DFT results

Q: What does rev-vdW-DF2 give for the SiHCl₃ adsorbate on a tetragonal MoSi₂(112) slab with Si termination and a pre-existing F adlayer of 14.5 atoms nm⁻² (1.24 nm² of surface per periodic cell) (remark: the surface itself rearranges; the layer has a lower arrangement that the search missed; may include a further rebuilding of the surface)?
A: The maximum Cl-Si bond length within the adsorbate is 2.07 Å and the internal Si-H bond length of the adsorbate is 1.48 Å.